GGA-PBE predicts that the point defect Vac(Sb)⁰ (site 2 of 2) in monoclinic BaSrSb4O12 (No. 10) (relative to the pure elements, supercell of 36 atoms) (remark: doubtful) has a formation enthalpy of 12.59 eV. r2SCAN+rVV10 gives a neutral Li interstitial in perovskite KMgF3 (Pm-3m) (40-atom cell, from the pure elements) a formation enthalpy of 3.86 eV. MACE-MPA-0 (machine-learned potential) predicts that a neutral P-on-B antisite (next to 5 B and 1 P) in B6P (R-3m) (28-atom cell, P-rich) has a formation enthalpy of 1.36 eV. GGA-PBE predicts that the point defect Vac(Pt)⁰ (next to 10 Pt and 2 Ti) in tetragonal intermetallic TiPt8 (No. 139) (27-atom supercell, Pt-rich conditions) has a formation enthalpy of 1.01 eV. GGA-PBE predicts that the point defect Vac(Hf)⁰ (site 1 of 3) in hexagonal Hf6AlSiC4 (No. 187) (relative to the pure elements, supercell of 36 atoms) has a formation enthalpy of 5.25 eV. LDA predicts that a neutral O interstitial in Al3InN4 (Pm-3m) (32-atom cell, from the pure elements) has a formation enthalpy of -0.70 eV. GGA-PBEsol gives a neutral As-on-In antisite in In2AlPAs2 (Cm) (30-atom cell, from the pure elements) (remark: doubtful) a formation enthalpy of 1.58 eV. GGA-PBE gives the point defect Vac(Al)⁰ (site 1 of 3) in monoclinic ordered Ga0.5Al1.5O3 (No. 8) (relative to the pure elements, supercell of 30 atoms) a formation enthalpy of 11.82 eV. rVV10 predicts that the point defect Vac(C)⁰ (site 2 of 2) in 2H graphite (carbon) (relative to the pure elements, supercell of 36 atoms) has a formation enthalpy of 7.63 eV. GGA-PBE predicts that the point defect Vac(N)⁰ (next to 1 Ge and 3 Si) in orthorhombic GeSi2N4 (No. 74) (relative to the pure elements, supercell of 28 atoms) (remark: doubtful: it includes the strain energy of another functional's geometry) has a formation enthalpy of 4.08 eV. MACE-MPA-0 (machine-learned potential) gives the point defect Vac(In)⁰ in orthorhombic Ba4Mg2In2Si3Ge (No. 42) (relative to the pure elements, supercell of 24 atoms) a formation enthalpy of 1.35 eV. r²SCAN predicts that the point defect Si(Ge)⁰ (next to 1 Ge and 3 Si) in trigonal ordered Ge1.5Si1.5C (No. 156) (relative to the pure elements, supercell of 32 atoms) has a formation enthalpy of -0.23 eV. optB88-vdW predicts that the point defect Vac(In)⁰ (site 2 of 2) in monoclinic scandium indium nitride (Sc4In3N7) (No. 12) (relative to the pure elements, supercell of 42 atoms) (remark: doubtful: it includes the strain energy of another functional's geometry) has a formation enthalpy of 4.01 eV. SevenNet-l3i5+D3(BJ) (machine-learned potential) gives a neutral Cr vacancy in CrSi2 (P6422) (27-atom cell, Cr-rich) a formation enthalpy of 2.31 eV. GGA-PBE gives the point defect Vac(Se)⁰ in a sheet of TiSSe (relative to the pure elements, supercell of 36 atoms) (remark: doubtful: it includes the strain energy of another functional's geometry) a formation enthalpy of 1.31 eV. GGA-PBE gives the point defect Vac(Zr)⁰ in tetragonal Hf2ZrCN2 (No. 139) (relative to the pure elements, supercell of 30 atoms) a formation enthalpy of 5.39 eV.